PBEsol predicts that Sc2S2Te (Immm) has a theoretical direct gap Eg,dir of 1.079 eV.

HSE06 predicts that a (110)-oriented RuPdAs surface (F-43m) (10.1 Å thick) (remark: doubtful: it includes the strain energy of another functional's geometry) has a surface energy of 1.46 J/m².

r2SCAN predicts that a neutral Se-on-S antisite (site 2 of 5) in a sheet of Hf2TiS5Se (27-atom cell) has a geometric thickness (center to center of the outermost atoms) of 3.163 Å, an average nearest-neighbor outward relaxation at the defect site of 0.015 Å and a maximum host-atom displacement of 0.022 Å.

r2SCAN gives Fe substituting for Mn in MnAgIn2Te4 (I-42m) (1 in 4) a substitution energy E_sub of 0.85 eV.

HSE06 gives a (001)-oriented TiAu2Zn2 surface (Cmcm) (6.5 Å thick) (remark: doubtful: it includes the strain energy of another functional's geometry) a surface energy of 1.30 J/m².

r2SCAN+D3(BJ)-ATM predicts that a freestanding sheet of La2GeI2 (R-3m) (2L) has an electron affinity χ of 4.42 eV.

rev-vdW-DF2 predicts that HfZrTiSe6 (Cm) has an electronic density of states near the Fermi level (within about 0.4 eV) of 0.249 states/eV per atom.

r2SCAN+rVV10 predicts that FePt2Ga (I4/mmm) has an electronic density of states near the Fermi level (within about 0.4 eV) of 0.445 states/eV per atom, a spin polarization near the Fermi level of -53.29 % and a highest spin moment of any atom of 3.242 μB.

LDA predicts that a neutral Li interstitial in LaOH (R-3m) (24-atom cell) has a net spin magnetic moment per cell of 0.969 μB and a highest spin moment of any atom of 0.037 μB.

r2SCAN+D3(BJ) predicts that the point defect V_Ga^{×} (site 6 of 6) in ordered GaSe0.5S0.5 (Cm) (cell size N_atoms = 36) has an average nearest-neighbor outward relaxation at the defect site of -0.288 Å and a maximum host-atom displacement of 1.219 Å.

SevenNet-l3i5 (machine-learned potential) predicts that a (110)-oriented CoPt2Ni surface (P4/mmm) (5.7 Å thick) has a surface energy of 2.11 J/m².

r2SCAN+D3(BJ)-ATM gives rocksalt SrPo an average electronic part of the relative permittivity of 6.148, a polarization-averaged long-wavelength refractive index of 2.479 and a ne − no of 0.000.